DFT results

monoclinic LaSbO4 in C2/c, monoclinic by DFT-r2SCAN => effective mass of electrons 0.49 mₑ
tetragonal GaAlAgLiS4 in I-4, tetragonal by DFT-r2SCAN => effective mass of electrons 0.30 mₑ
rhombohedral ZnPb6S2Se5 in R3m, rhombohedral by DFT-r2SCAN => effective mass of electrons 0.76 mₑ
cubic CaZn3O4 (calcium zinc oxide) in Pm-3m, cubic by DFT (LDA) => effective mass of electrons 0.18 mₑ
tetragonal Na2AlGaS4 (sodium aluminum gallium sulfide) in I-4, tetragonal by r2SCAN+D3(BJ) => effective mass of electrons 0.32 mₑ
tetragonal Sc2InAlN4 (scandium indium aluminum nitride) in P4mm, tetragonal by mBJ => effective mass of electrons 0.41 mₑ
cubic Li3VSe4 (lithium vanadium selenide) in P-43m, cubic by DFT-PBEsol => effective mass of electrons 1.97 mₑ
trigonal ordered ZnSe0.5Te0.5 in P3m1, trigonal by DFT-HSE06 => effective mass of electrons 0.14 mₑ
cubic SrSnF6 (strontium tin fluoride) in Fm-3m, cubic by DFT-PBEsol => effective mass of electrons 0.72 mₑ
rhombohedral ordered Si0.3Ge0.7 in R3m, rhombohedral by DFT-HSE06 => effective mass of electrons 0.26 mₑ
tetragonal MgLaAsO in P4/nmm, tetragonal by DFT (LDA) => effective mass of electrons 0.41 mₑ
monoclinic In4Si3GeO14 in Pm, monoclinic by r2SCAN+rVV10 => effective mass of electrons 0.32 mₑ
hexagonal CsNaS (cesium sodium sulfide) in P-6m2, hexagonal by DFT-r2SCAN => effective mass of electrons 0.33 mₑ
tetragonal Ga3CuP2Te2 in P-4m2, tetragonal by WC (remark: doubtful: the gap is so narrow that the bands may be inverted) => effective mass of electrons 0.06 mₑ
monoclinic Rb6H4IBr in C2/m, monoclinic by DFT-PBEsol => effective mass of electrons 0.46 mₑ
MgAlPSe in R3m by DFT-PBEsol => effective mass of electrons 0.38 mₑ
orthorhombic SnHgCu2S2Se2 in Fmm2, orthorhombic by HISS => effective mass of electrons 0.12 mₑ
orthorhombic AlBNAs in Amm2, orthorhombic by r2SCAN+rVV10 => effective mass of electrons 0.52 mₑ
CsNO2 in Cm by DFT-PBEsol (remark: doubtful) => effective mass of electrons 6.73 mₑ
monoclinic Ca2CdRbCsO4 in Cm, monoclinic by DFT (LDA) => effective mass of electrons 0.35 mₑ
orthorhombic Pb4SSe2Te in Cmmm, orthorhombic by MS1 (remark: doubtful) => effective mass of electrons 0.14 mₑ
orthorhombic SrZn2O3 (strontium zinc oxide) in Immm, orthorhombic by LMBJ => effective mass of electrons 0.40 mₑ
monoclinic SnSrBa2Se3S in Pm, monoclinic by DFT-r2SCAN (remark: doubtful) => effective mass of electrons 0.46 mₑ
Mg2Zn4SSe2Te3 in Pm by DFT-PBEsol => effective mass of electrons 0.13 mₑ